DFT results

compound	space group	case	method	remark	result
monoclinic HfO2	P2_1/c, No. 14	technetium-on-hafnium substitution, μ_tot(q = -1) = 2 μB, μ_tot(q = -2) = 1 μB	DD-r2SCAN	the host also self-traps holes; such values missed their lab check	spectral width of the emission at T = 0 K (h⁺ capture, initial q = -2) 0.54 eV
reaction HF* + O* → OH* + F* on Al-terminated θ-CuAl2(001)	-	-	RPBE//rev-vdW-DF2	a lower minimum lies just before the saddle	E_TS − E_IS, with the reactants adsorbed separately as the initial state 0.44 eV